First-principles data

Sc substituting for Nb in Ta$_{3}$NbW$_{4}$ (space group Pmmm) (sublattice concentration 1/4) was studied in DFT (r2SCAN), where its a equals 3.229 Å, its unit-cell parameter b equals 4.570 Å, its c-axis length equals 9.145 Å, its average distance from the dopant site to its 8 nearest neighbors equals 2.839 Å and its change in cell volume per atom equals 0.490 %.
Sr substituting for Ba in Ba2LaNbO6 (space group C2/m) (1 in 6) was studied in DFT (r2SCAN), where its a equals 10.47 Å, its unit-cell parameter b equals 6.081 Å, its c-axis length equals 6.138 Å, its average distance from the dopant site to its 5 nearest neighbors equals 2.604 Å and its change in cell volume per atom equals -1.030 %.
Sb substituting for Hf in Hf$_{2}$S (space group P6$_{3}$/mmc) (sublattice concentration 1/16) was studied in DFT (r2SCAN), where its a equals 3.373 Å, its c-axis length equals 11.95 Å, its average distance from the dopant site to its 3 nearest neighbors equals 2.885 Å and its change in cell volume per atom equals 1.295 %.
Within DFT (r2SCAN), Ir7In (space group Fm-3m) is found to have an a of 7.784 Å.
Re substituting for Ga in hexagonal YGaO$_{3}$ (space group P6$_{3}$cm) (sublattice concentration 1/6) was studied in DFT (r2SCAN), where its a equals 6.088 Å, its c-axis length equals 11.67 Å, its average distance from the dopant site to its 5 nearest neighbors equals 2.113 Å and its change in cell volume per atom equals 1.865 %.
Within hybrid DFT (HSE06), P substituting for O (next to 3 V) in CaV2O5 (space group P21/m) (1 in 20) is found to have an a of 5.148 Å, a unit-cell parameter b of 3.542 Å, a c-axis length of 11.65 Å, an average distance from the dopant site to its 3 nearest neighbors of 2.313 Å and a change in cell volume per atom of 5.124 %.
Within DFT (r2SCAN), Ge substituting for Ga in ZnGaNO (space group Pca2$_{1}$) (sublattice concentration 1/8) is found to have an a of 5.571 Å, a unit-cell parameter b of 6.433 Å, a c-axis length of 5.223 Å, an average distance from the dopant site to its 4 nearest neighbors of 1.860 Å and a change in cell volume per atom of 0.862 %.
Within DFT (r2SCAN), Sn substituting for Sb in Al$_{5}$As$_{3}$Sb$_{2}$ (space group Cm) (sublattice concentration 1/6) is found to have an a of 7.189 Å, a unit-cell parameter b of 20.92 Å, a c-axis length of 4.096 Å, an average distance from the dopant site to its 4 nearest neighbors of 2.643 Å and a change in cell volume per atom of -0.014 %.
Hf$_{2}$Zr$_{2}$NbS$_{10}$ (space group P3m1) was studied in r²SCAN+D3(BJ), where its a equals 3.599 Å and its c-axis length equals 29.29 Å.
Pd substituting for Cu (site 3 of 3) in Sr$_{2}$Cu$_{4}$Ga$_{3}$Sn (space group P$\bar{4}$m2) (25% Pd doping) was studied in DFT (r2SCAN), where its a equals 4.378 Å, its c-axis length equals 10.36 Å, its average distance from the dopant site to its 5 nearest neighbors equals 2.657 Å and its change in cell volume per atom equals 1.602 %.
Within DFT-PBEsol, Cd substituting for Cr in CrRh3 (space group Pm-3m) (1 in 8) is found to have an a of 3.755 Å, an average distance from the dopant site to its 12 nearest neighbors of 2.737 Å and a change in cell volume per atom of 1.244 %.
Y substituting for Nb in AlB2-type NbB$_{2}$ (6.25% Y doping) was studied in DFT (r2SCAN), where its a equals 3.111 Å, its c-axis length equals 3.354 Å, its average distance from the dopant site to its 12 nearest neighbors equals 2.496 Å and its change in cell volume per atom equals 1.484 %.